## C4H14Cl4N2Pd in P21/c
r2SCAN+rVV10 results
number of 2p electrons per carbon atom in filled states: 3.0
centre of gravity of the occupied C 2p states with respect to the top of the valence band: -5.54 eV
number of 3p electrons per chlorine atom in filled states: 5.5
centre of gravity of the occupied Cl 3p states with respect to the top of the valence band: -2.61 eV

## Ti2Co3Ge in P63/mmc
DFT-r2SCAN results
number of 3d electrons per titanium atom in filled states: 2.9
occupied Ti 3d band center relative to the Fermi level: -2.10 eV
number of 3d electrons per cobalt atom in filled states: 7.9
occupied Co 3d band center relative to the Fermi level: -2.04 eV
number of 4s electrons per germanium atom in filled states: 1.4
occupied Ge 4s band center relative to the Fermi level: -9.99 eV

## Au2Sb3Xe2F19 in P-1
r2SCAN+rVV10 results
number of 5p electrons per xenon atom in filled states: 5.6
centre of gravity of the occupied Xe 5p states with respect to the top of the valence band: -2.27 eV
number of 2p electrons per fluorine atom in filled states: 5.6
centre of gravity of the occupied F 2p states with respect to the top of the valence band: -3.53 eV

## triclinic C8H18Cu3N12O6S2 in P-1, triclinic
r2SCAN+rVV10 results
number of 3d electrons per copper atom in filled states: 9.3
centre of gravity of the occupied Cu 3d states with respect to the top of the valence band: -2.31 eV
number of 2p electrons per carbon atom in filled states: 2.9
centre of gravity of the occupied C 2p states with respect to the top of the valence band: -5.56 eV
number of 2p electrons per oxygen atom in filled states: 4.8
centre of gravity of the occupied O 2p states with respect to the top of the valence band: -4.08 eV

## rhombohedral BiPt8La3 in R3m, rhombohedral
DFT-r2SCAN results
number of 5d electrons per lanthanum atom in filled states: 2.2
occupied La 5d band center relative to the Fermi level: -3.46 eV
number of 4f electrons per lanthanum atom in filled states: 0.2
occupied La 4f band center relative to the Fermi level: -2.47 eV
number of 5d electrons per platinum atom in filled states: 8.9
occupied Pt 5d band center relative to the Fermi level: -3.45 eV

## Rb3HSe2O8 in C2/c
DFT-r2SCAN results
number of 4p electrons per rubidium atom in filled states: 6.0
centre of gravity of the occupied Rb 4p states with respect to the top of the valence band: -7.94 eV
number of 1s electrons per hydrogen atom in filled states: 0.4
centre of gravity of the occupied H 1s states with respect to the top of the valence band: -6.87 eV
number of 4p electrons per selenium atom in filled states: 1.4
centre of gravity of the occupied Se 4p states with respect to the top of the valence band: -4.77 eV

## monoclinic PdSe2O6 in P21/c, monoclinic
DFT-r2SCAN results
number of 4d electrons per palladium atom in filled states: 7.9
centre of gravity of the occupied Pd 4d states with respect to the top of the valence band: -3.71 eV
number of 4p electrons per selenium atom in filled states: 2.1
centre of gravity of the occupied Se 4p states with respect to the top of the valence band: -4.86 eV
number of 2p electrons per oxygen atom in filled states: 4.8
centre of gravity of the occupied O 2p states with respect to the top of the valence band: -3.04 eV

## MgPt2In in Pmm2
DFT-r2SCAN results
number of 5d electrons per platinum atom in filled states: 9.2
occupied Pt 5d band center relative to the Fermi level: -3.44 eV
number of 5s electrons per indium atom in filled states: 1.1
occupied In 5s band center relative to the Fermi level: -7.24 eV
number of 5p electrons per indium atom in filled states: 2.5
occupied In 5p band center relative to the Fermi level: -4.43 eV

## C26H28CdN4O8 in P-1
r2SCAN+rVV10 results
number of 2p electrons per nitrogen atom in filled states: 3.7
centre of gravity of the occupied N 2p states with respect to the top of the valence band: -5.23 eV
number of 1s electrons per hydrogen atom in filled states: 0.6
centre of gravity of the occupied H 1s states with respect to the top of the valence band: -6.02 eV
number of 4d electrons per cadmium atom in filled states: 10
centre of gravity of the occupied Cd 4d states with respect to the top of the valence band: -6.42 eV

## monoclinic AuBi3O6 in P2/m, monoclinic
DFT-r2SCAN results
number of 2p electrons per oxygen atom in filled states: 5.0
centre of gravity of the occupied O 2p states with respect to the top of the valence band: -3.07 eV

## monoclinic Zn2Zr4S in C2/m, monoclinic
DFT-r2SCAN results
number of 4d electrons per zirconium atom in filled states: 3.3
occupied Zr 4d band center relative to the Fermi level: -1.72 eV
number of 3d electrons per zinc atom in filled states: 9.9
occupied Zn 3d band center relative to the Fermi level: -7.10 eV
number of 3p electrons per sulfur atom in filled states: 4.3
occupied S 3p band center relative to the Fermi level: -5.88 eV

## orthorhombic Al4AgPdSr2 in Amm2, orthorhombic
DFT-r2SCAN results
number of 4d electrons per palladium atom in filled states: 9.4
occupied Pd 4d band center relative to the Fermi level: -3.90 eV
number of 4d electrons per silver atom in filled states: 9.7
occupied Ag 4d band center relative to the Fermi level: -5.98 eV
number of 3p electrons per aluminum atom in filled states: 2.5
occupied Al 3p band center relative to the Fermi level: -2.55 eV